First-principles data

Within r2SCAN, ZnGa4 in Fmmm is found to have a bandwidth of hyperbolic dispersion of 0.00 eV and a mean interband ε″ (800–2500 nm) of 51.